Calculated properties

Q: What does LAK with a full core hole on r2SCAN geometries give for an O atom (of a hydroxyl; neighbours Ga at 2.06 Å (which has 5 O), Zn at 2.14 Å (5 O), In at 2.17 Å (6 O); H at 0.964 Å; 0.96 Å from the defect) at interstitial H (charge +1; as a hydroxyl; nearest metals Ga at 2.3 Å, In at 2.5 Å, Ga at 2.5 Å, Zn at 2.6 Å and Ga at 2.7 Å) in a-InGaZnO4 cooled at a rate of 270 × 10¹² K/s (broadened by 1 eV, energy scale aligned to the experimental peak of ZnO) (remark: not checked against measurements; a learned potential made the glass)?
A: The peak cross-section of the O K-edge absorption (1st of 3 peaks) is 1.61 Mb, the peak cross-section of the O K-edge absorption (2nd of 3 peaks) is 0.75 Mb and the peak cross-section of the O K-edge absorption (3rd of 3 peaks) is 0.60 Mb.